First-principles data

Q: What does SG4 give for Ca2Au2GaSn3 (space group Cm) (at a pressure of 0.5 GPa) (remark: doubtful: the result may owe much to the strain of another method's geometry)?
A: The average DOS within approximately ±0.2 eV of the Fermi level is 0.317 states/eV per atom.

Task: estimate the DFT (r2SCAN) result for cubic V3Si (+1.5% uniaxial deformation along [111]).
Answer: average DOS within approximately ±0.2 eV of the Fermi level 1.405 states/eV per atom, strain energy E_s 1.309 meV per atom and uniaxial stress σ (positive in tension) 2.601 GPa

Q: What does DFT (r2SCAN) give for Mn2Ru4SiGe (space group P4/mmm) (with the lattice vectors of Mn2Co4SiGe)?
A: The average DOS within approximately ±0.2 eV of the Fermi level is 0.460 states/eV per atom, the spin polarisation near the Fermi level is 93.92 %, the Hill shear modulus is 213.5 GPa, the E_VRH is 559.0 GPa, the C11 is 800.8 GPa and the C12 is 278.0 GPa.

Task: estimate the DFT (r2SCAN) result for La4PdPS2 (space group P2/m).
Answer: average DOS within approximately ±0.2 eV of the Fermi level 0.580 states/eV per atom

Q: What does hybrid DFT (HSE06) give for V2CrN (space group P63/mmc) (remark: doubtful: a missing or small moment may come from starting with too little spin, or none)?
A: The average DOS within approximately ±0.2 eV of the Fermi level is 0.666 states/eV per atom.

Q: What does DFT-PBEsol give for TaTiN (space group P4/nmm)?
A: The average DOS within approximately ±0.2 eV of the Fermi level is 1.022 states/eV per atom.

Task: estimate the DFT (r2SCAN) result for Cr3Co (space group Pm-3n) (+1.6% uniaxial strain along [001]).
Answer: average DOS within approximately ±0.2 eV of the Fermi level 0.814 states/eV per atom, spin polarisation near the Fermi level 9.24 % and largest on-site spin moment 1.487 Bohr magnetons

Task: estimate the DFT-PBEsol result for Ca3Y (space group Cmmm) (at a pressure of 2 GPa).
Answer: average DOS within approximately ±0.2 eV of the Fermi level 1.716 states/eV per atom and avg. Fermi velocity v_F 1.563 10⁵ m/s

Task: estimate the MN15-L result for NbMoPt6 (space group P4/mmm) (-1.5% (001) biaxial strain).
Answer: average DOS within approximately ±0.2 eV of the Fermi level 0.641 states/eV per atom, spin polarisation near the Fermi level 81.79 % and largest on-site spin moment 2.271 Bohr magnetons

Q: What does SCAN+rVV10 give for YGe2 (space group I41/amd)?
A: The average DOS within approximately ±0.2 eV of the Fermi level is 0.332 states/eV per atom.

Q: What does DFT-PBEsol give for NiSbSn (space group R-3m)?
A: The average DOS within approximately ±0.2 eV of the Fermi level is 0.519 states/eV per atom.

Task: estimate the DFT-PBEsol result for MnFe4Ni3 (space group Pmm2) (remark: doubtful).
Answer: average DOS within approximately ±0.2 eV of the Fermi level 1.067 states/eV per atom, spin polarisation near the Fermi level -8.26 % and largest on-site spin moment 2.585 Bohr magnetons

Task: estimate the rSCAN result for WC-type RuB.
Answer: average DOS within approximately ±0.2 eV of the Fermi level 0.269 states/eV per atom and avg. Fermi velocity v_F 6.859 10⁵ m/s

Q: What does OFR2 give for CrB2 (space group R-3m) (-2.4% (10-10) biaxial strain)?
A: The average DOS within approximately ±0.2 eV of the Fermi level is 0.383 states/eV per atom, the strain energy E_s is 21.59 meV per atom and the avg. in-plane stress (+ = tension) is -19.02 GPa.

Q: What does DFT (r2SCAN) give for NiAuPd3Ag (space group P-6m2) (remark: doubtful)?
A: The average DOS within approximately ±0.2 eV of the Fermi level is 1.405 states/eV per atom, the spin polarisation near the Fermi level is -74.25 % and the largest on-site spin moment is 0.820 Bohr magnetons.

Q: What does LAK give for RbRuS2 (space group C2/c) (at a pressure of 1.5 GPa)?
A: The average DOS within approximately ±0.2 eV of the Fermi level is 0.793 states/eV per atom.

Task: estimate the DFT (LDA) result for Ag5Pt2 (space group I4/mmm).
Answer: average DOS within approximately ±0.2 eV of the Fermi level 0.642 states/eV per atom

Task: estimate the vdW-DF3-opt2 result for Ba2Ag3Se2S2 (space group I4/mmm).
Answer: average DOS within approximately ±0.2 eV of the Fermi level 0.247 states/eV per atom

Q: What does MVS give for Ga5N3P2 (space group R3m)?
A: The average DOS within approximately ±0.2 eV of the Fermi level is 0.038 states/eV per atom.

Task: estimate the hybrid DFT (HSE06) result for Ti6CoPt (space group I4/mmm) (+2% biaxial strain in the (001) plane, other dimensions held) (remark: doubtful: the average over energy may be far from the value at the Fermi level itself, and can even change the other way).
Answer: average DOS within approximately ±0.2 eV of the Fermi level 0.868 states/eV per atom

Task: estimate the WC result for FeMnPt3Ni (space group P4mm) (at a pressure of 6 GPa) (remark: not the ground state).
Answer: average DOS within approximately ±0.2 eV of the Fermi level 1.249 states/eV per atom, spin polarisation near the Fermi level 9.14 % and largest on-site spin moment 3.180 Bohr magnetons

Q: What does rVV10 give for SnMoS2Se2 (space group Pm)?
A: The average DOS within approximately ±0.2 eV of the Fermi level is 0.333 states/eV per atom, the Hill shear modulus is 20.25 GPa, the E_VRH is 50.94 GPa and the Voigt-Reuss-Hill Poisson ratio ν_VRH is 0.258.

Task: estimate the PBEsol+U result for Ti4AuAsO2 (space group P-6m2).
Answer: average DOS within approximately ±0.2 eV of the Fermi level 0.457 states/eV per atom

Q: What does TASK give for IrB2 (space group Pmmn)?
A: The average DOS within approximately ±0.2 eV of the Fermi level is 0.253 states/eV per atom.